Computed values

- Ge1 Ir1 Ru1 Zn1 (space group F-43m), 99Ru Mössbauer spectrum: r²SCAN isomeric shift of ruthenium referred to Ru metal -0.69 mm/s, quadrupole coupling eQV_zz at the Ru site 0.00 mm/s
- Ga1 Ge1 Ru2 (space group P4/mmm), 99Ru Mössbauer spectrum: r²SCAN isomeric shift of ruthenium referred to Ru metal -0.62 mm/s, quadrupole coupling eQV_zz at the Ru site -0.15 mm/s, EFG tensor eigenvalue V_zz for Ru -1.96 ×10²¹ V/m², asymmetry parameter of the electric field gradient at Ru 0.65
- Ni6RuGa (space group Fmmm), 99Ru Mössbauer spectrum: r²SCAN isomeric shift of ruthenium referred to Ru metal -0.15 mm/s, quadrupole coupling eQV_zz at the Ru site 0.20 mm/s, EFG tensor eigenvalue V_zz for Ru 2.55 ×10²¹ V/m², asymmetry parameter of the electric field gradient at Ru 0.61
- Ho1 Ru2 Si2 (space group I4/mmm), 99Ru Mössbauer spectrum: r²SCAN isomeric shift of ruthenium referred to Ru metal -0.28 mm/s, quadrupole coupling eQV_zz at the Ru site 0.48 mm/s, EFG tensor eigenvalue V_zz for Ru 6.21 ×10²¹ V/m², asymmetry parameter of the electric field gradient at Ru 0.00
- Mn4 Mo1 Ru1 (space group F-43m), 99Ru Mössbauer spectrum: r²SCAN isomeric shift of ruthenium referred to Ru metal -0.20 mm/s, quadrupole coupling eQV_zz at the Ru site -0.19 mm/s, EFG tensor eigenvalue V_zz for Ru -2.43 ×10²¹ V/m², asymmetry parameter of the electric field gradient at Ru 0.86
- La4 Ru1 Si1 (space group C2/c), 99Ru Mössbauer spectrum: r²SCAN isomeric shift of ruthenium referred to Ru metal 0.13 mm/s, quadrupole coupling eQV_zz at the Ru site 1.13 mm/s, EFG tensor eigenvalue V_zz for Ru 14.6 ×10²¹ V/m², asymmetry parameter of the electric field gradient at Ru 0.15
- La3 Pt1 Ru1 (space group Pnma), 99Ru Mössbauer spectrum: r²SCAN isomeric shift of ruthenium referred to Ru metal 0.02 mm/s, quadrupole coupling eQV_zz at the Ru site -0.69 mm/s, EFG tensor eigenvalue V_zz for Ru -8.97 ×10²¹ V/m², asymmetry parameter of the electric field gradient at Ru 0.94
- Mg3RuIr2Sn3 (space group P-62m), 99Ru Mössbauer spectrum: r²SCAN isomeric shift of ruthenium referred to Ru metal -0.53 mm/s, quadrupole coupling eQV_zz at the Ru site 0.74 mm/s, EFG tensor eigenvalue V_zz for Ru 9.59 ×10²¹ V/m², asymmetry parameter of the electric field gradient at Ru 0.00
- Ru1 Sc3 Zr1 (space group C2/m), 99Ru Mössbauer spectrum: r²SCAN isomeric shift of ruthenium referred to Ru metal 0.06 mm/s, quadrupole coupling eQV_zz at the Ru site 0.42 mm/s, EFG tensor eigenvalue V_zz for Ru 5.36 ×10²¹ V/m², asymmetry parameter of the electric field gradient at Ru 0.46
- Cu1 Ru1 Y1 (space group Imma), 99Ru Mössbauer spectrum: r²SCAN isomeric shift of ruthenium referred to Ru metal 0.05 mm/s, quadrupole coupling eQV_zz at the Ru site -0.35 mm/s, EFG tensor eigenvalue V_zz for Ru -4.53 ×10²¹ V/m², asymmetry parameter of the electric field gradient at Ru 0.38
- La1 N1 P1 Ru1 (space group P4/nmm), 99Ru Mössbauer spectrum: r²SCAN isomeric shift of ruthenium referred to Ru metal -0.35 mm/s, quadrupole coupling eQV_zz at the Ru site 0.27 mm/s, EFG tensor eigenvalue V_zz for Ru 3.53 ×10²¹ V/m², asymmetry parameter of the electric field gradient at Ru 0.00
- B4 Rh5 Ru1 (space group C2/m), 99Ru Mössbauer spectrum: r²SCAN isomeric shift of ruthenium referred to Ru metal -0.30 mm/s, quadrupole coupling eQV_zz at the Ru site -0.70 mm/s, EFG tensor eigenvalue V_zz for Ru -8.98 ×10²¹ V/m², asymmetry parameter of the electric field gradient at Ru 0.06
- Cl10 O1 Rb4 Ru2 (space group I4/mmm), 99Ru Mössbauer spectrum: r²SCAN+rVV10 isomeric shift of ruthenium referred to Ru metal -0.35 mm/s, quadrupole coupling eQV_zz at the Ru site 0.66 mm/s, EFG tensor eigenvalue V_zz for Ru 8.47 ×10²¹ V/m², asymmetry parameter of the electric field gradient at Ru 0.00
- V2MoRu (space group Fm-3m), 99Ru Mössbauer spectrum: r²SCAN isomeric shift of ruthenium referred to Ru metal 0.17 mm/s, quadrupole coupling eQV_zz at the Ru site 0.00 mm/s
- Ca1 Nb1 Ru1 (space group P4/nmm), 99Ru Mössbauer spectrum: r²SCAN isomeric shift of ruthenium referred to Ru metal 0.37 mm/s, quadrupole coupling eQV_zz at the Ru site -0.17 mm/s, EFG tensor eigenvalue V_zz for Ru -2.26 ×10²¹ V/m², asymmetry parameter of the electric field gradient at Ru 0.00
- Co1 Ru1 Sc1 Ta1 (space group F-43m), 99Ru Mössbauer spectrum: r²SCAN isomeric shift of ruthenium referred to Ru metal 0.22 mm/s, quadrupole coupling eQV_zz at the Ru site 0.00 mm/s